Calculated properties

According to LDA, face-centered cubic palladium has a density of electronic states g(E) within roughly 0.2 eV on either side of the Fermi level of 2.062 states/eV per atom, a mean magnitude of the group velocity on the Fermi surface of 3.033 10⁵ m/s, a Voigt–Reuss–Hill shear modulus of 57.35 GPa, a polycrystalline Young's modulus (Hill) of 158.9 GPa, an elastic constant C11 of 273.4 GPa and an elastic constant C12 of 211.2 GPa. In experiments on it, the shear modulus is 43 GPa (polycrystal, coarse-grained, fully dense), the Young's modulus is 121 GPa (fcc, 293 K, dynamic), the C11 is 226.1 GPa (single crystal, 300 K) and the C12 is 177.1 GPa (single crystal, 293 K, ultrasonic). At the GFN1-xTB (tight binding) level, GaIn3N4 (space group Pm, No. 6) ((001)-plane biaxial strain: +2%) shows a V/N of 16 Å³ per atom. At the PBE level, MoTi4N5 (space group R-3m, No. 166) ((0001)-plane biaxial strain: +1%) shows an out-of-plane strain ε⊥ for the (0001) orientation of -0.780 %. According to AM05, Tl2Te5 (space group I4/m, No. 87) has an E_f of 0.0 eV atom⁻¹.